Crystal & System & Functional & Remark & Result \\
\hline
TiN (100), bare & reaction Ru(tmm)(CO)3 → Ru(tmm)(CO)2* + CO* (Ru(tmm)(CO)3 = tricarbonyl(trimethylenemethane)ruthenium) at a full inhibitor layer of pyrrole (bound by pyrrole → C4H4N* + ½ H2; 3.9 per nm²), at a gas pressure of 10 Pa, in a 1.78 nm² simulation cell & transition-state theory on optB88-vdW//r²SCAN+rVV10 & not checked against measurements; from a constrained structure, not a true saddle; the inhibitors move aside, over an unknown barrier; with estimated vibrations & Arrhenius activation energy of the reaction from the adsorbed state (250 °C) 1.97 eV; log10 of the rate constant of the reaction from the adsorbed state in s⁻¹ (250 °C) -5.9; log10 of the reverse rate constant in s⁻¹ (250 °C) 7.1; log10 of the forward rate per site in s⁻¹, ignoring the reverse reaction (250 °C) -10.3 \\
C DB (C3≡C•, central C on a top-layer Si site) near the SiO$_{2}$/4H-SiC interface (polar faces, model 4) & 0.9 Å into the 4H-SiC from interface 1, the Si face, (0001), of 4H-SiC against SiO2, total charge 0, reaction: C• + H2O → C-OH + H & LC-ωPBE + transition-state theory with a kT/h prefactor & one path at one site in one model; not checked against measurements & log10 of the zero-point-corrected forward rate per second (at 125 °C) -16.1; log10 of the zero-point-corrected forward rate per second (at 400 °C) -4.0; log10 of the zero-point-corrected reverse rate per second (at 125 °C) -1.8; log10 of the zero-point-corrected reverse rate per second (at 400 °C) 4.5 \\
Al at the Σ19(331)[1-10] STGB in fcc Cu & A = 1.11 nm² per solute & r2SCAN meta-GGA & only its sign was checked against measurements & Rice-Wang change in the work of separation per solute atom (negative if embrittling) (solute at its most stable site on either fracture surface) -0.04 eV; change in the work of separation per area (solute at its most stable site on either fracture surface) -0.01 J/m² \\
6H-CaAlSi & cell and coordinates from the r²SCAN meta-GGA & r2SCAN meta-GGA & - & mean Fermi velocity 6.18 ×10⁵ m/s \\